compound  system  functional  remark  result
bare W(110) slab  MoCl5 adsorbed on a full inhibitor layer of octylphosphonic acid (bound by OctPO3H2 → PC8H18O3* + ½ H2; 5.4 per nm²), simulation cell cross-section 1.48 nm²  optB88-vdW//r2SCAN+rVV10  not checked against measurements; the adsorbed precursor is ionized, so this holds only at about one per cell  molecular adsorption energy (negative if bound) -1.73 eV
amorphous Si₃N₄ with 4.3×10¹⁴ cm⁻² NH₂ and 4.3×10¹⁴ cm⁻² NH  bis(ethylcyclopentadienyl)ruthenium adsorbed on a full inhibitor layer of phenol (bound by phenol → C6H5O* + H*; 1.7 per nm²), less one molecule per cell,, 1.16 nm² supercell, gas pressure 10 Pa  transition-state theory on r2SCAN+rVV10  not checked against measurements; one patch of a glass that a learned potential made; the slab has a lower form; with estimated vibrations  log10 of the equilibrium fractional coverage by the intact molecule, ignoring reactions (250 °C) -3.6
amorphous SiO2 with 4.1 OH per nm²  reaction O-H* + Ta(NtBu)(NMe2)3 → O-Ta(NtBu)(NMe2)2* + HNMe2 (Ta(NtBu)(NMe2)3 = (tert-butylimido)tris(dimethylamido)tantalum) at a full inhibitor layer of (dimethylamino)trimethylsilane (bound by SiMe3(NMe2) + H* → SiC3H9* + C2H7N; 2.8 per nm²), 1.45 nm² cell  HSE06-D3(BJ)//r2SCAN+rVV10  not checked against measurements; from a constrained structure, not a true saddle; one patch of a glass that a learned potential made; the slab has a lower form  transition-state energy (relative to the separated reactants) 1.42 eV; activation barrier (from the adsorbed state) 2.19 eV; shift of the transition-state energy by the inhibitor (inhibited less uninhibited surface, each at its best site) 2.81 eV
clean TiN(100) surface  reaction Mo(CO)6 → Mo(CO)5* + CO* at a full inhibitor layer of ethanol (bound by EtOH → C2H5O* + ½ H2; 6.7 per nm²), less one molecule per cell,, 1.78 nm² supercell, gas pressure 10 Pa  transition-state theory on optB88-vdW//r2SCAN+rVV10  not checked against measurements; with estimated vibrations  Arrhenius activation energy of the reaction from the adsorbed state (250 °C) 1.44 eV; log10 of the rate constant of the reaction from the adsorbed state in s⁻¹ (250 °C) -3.3; log10 of the forward rate per site in s⁻¹, ignoring the reverse reaction (250 °C) -9.8